First-principles data

r2SCAN+rVV10 shifted to the HSE06 gap gives SrMg5Br12 (C2/m) a refractive index at 589 nm normal to the ab plane of 1.84, a refractive index along the b axis at 589 nm of 1.87 and an index of refraction for a-polarized light (589 nm) of 1.87.
r2SCAN+rVV10 shifted to the HSE06 gap gives C19H20O4 (P1) a refractive index (589 nm, 42° from c) of 1.58, an index of refraction at 28° to the a-axis for a wavelength of 589 nm of 1.74 and a principal refractive index at 589 nm (38° from b) of 1.84.
r2SCAN shifted to the HSE06 gap predicts that NaLiSiAs2 (C2/m) has a refractive index n at 589 nm for polarisation normal to (100) of 3.07, a refractive index along the b axis at 589 nm of 3.12 and a real part of the refractive index for E ∥ c at 589 nm of 3.31.
r2SCAN+rVV10 shifted to the HSE06 gap gives Sr2Bi2Te5 (P-3m1) an ordinary index n_o at 589 nm (E ⊥ c) of 4.73 and a real part of the refractive index for E ∥ c at 589 nm of 4.17.
r2SCAN shifted to the HSE06 gap predicts that La2O3 (R-3c) has an ordinary index n_o at 589 nm (E ⊥ c) of 2.04 and a real part of the refractive index for E ∥ c at 589 nm of 2.01. Measurements on La2O3 (P-3m1) find a refractive index of 2.03 (at 589 nm). Measurements on La2O3 (phase not stated) find a refractive index of 1.88 (at 525 nm, approximate, for 500-550 nm).
r2SCAN+rVV10 shifted to the HSE06 gap predicts that C12H28N6NiO6 (P-1) has a principal refractive index at 589 nm (47° from b) of 1.61, an index of refraction at 48° to the a-axis for a wavelength of 589 nm of 1.65 and a refractive index (589 nm, 35° from c) of 1.70.
r2SCAN+rVV10 shifted to the HSE06 gap predicts that PbSe (Cm) has an index of refraction at 8° to the a-axis for a wavelength of 589 nm of 4.21, a refractive index along the b axis at 589 nm of 4.47 and a refractive index n for 589 nm light polarised almost normal to the a–b plane of 4.83. Measurements on PbSe (rock salt, Fm-3m) find a refractive index of 4.8 (300 K).
r2SCAN+U shifted to the HSE06 gap predicts that Ti3VO8 (C222) has an index of refraction for a-polarized light (589 nm) of 2.21, a refractive index along the b axis at 589 nm of 2.39 and a real part of the refractive index for E ∥ c at 589 nm of 2.41.
r2SCAN+U+rVV10 shifted to the HSE06 gap gives KAgFe2Cl8 (P-3m1) an ordinary index n_o at 589 nm (E ⊥ c) of 1.87 and a real part of the refractive index for E ∥ c at 589 nm of 1.85.
r2SCAN+rVV10 shifted to the HSE06 gap predicts that CaGe3Se4 (Pm) has a refractive index (589 nm, 15° from c) of 4.32, an index of refraction at 14° to the a-axis for a wavelength of 589 nm of 4.68 and a refractive index along the b axis at 589 nm of 5.09.
r2SCAN+rVV10 shifted to the HSE06 gap gives PaBr5 (P2_1/c) a refractive index along the b axis at 589 nm of 2.09, a refractive index (589 nm, 61° from c) of 2.10 and an index of refraction at 17° to the a-axis for a wavelength of 589 nm of 2.19.
r2SCAN shifted to the HSE06 gap gives Na2H2S (I4/mmm) an ordinary index n_o at 589 nm (E ⊥ c) of 1.84 and a real part of the refractive index for E ∥ c at 589 nm of 2.03.
r2SCAN shifted to the HSE06 gap predicts that TlAgMoO5 (C2/c) has a refractive index n at 589 nm for polarisation normal to (100) of 2.14, a refractive index along the b axis at 589 nm of 2.35 and a real part of the refractive index for E ∥ c at 589 nm of 2.36.
r2SCAN+rVV10 shifted to the HSE06 gap gives C6H3B3F9K3 (P-1) a refractive index (589 nm, 43° from c) of 1.44, a principal refractive index at 589 nm (40° from b) of 1.62 and an index of refraction at 42° to the a-axis for a wavelength of 589 nm of 1.62.
r2SCAN+U shifted to the HSE06 gap predicts that Fe6O5F7 (P1) has an index of refraction at 40° to the a-axis for a wavelength of 589 nm of 1.93, a refractive index (589 nm, 37° from c) of 1.98 and an index of refraction at 50° to the a-axis for a wavelength of 589 nm of 2.24.
r2SCAN+rVV10 shifted to the HSE06 gap gives C14H13N5OZn (P-1) an index of refraction at 10° to the a-axis for a wavelength of 589 nm of 1.63, a refractive index (589 nm, 14° from c) of 2.02 and a n(589 nm, E nearly ⊥ ac) of 2.07.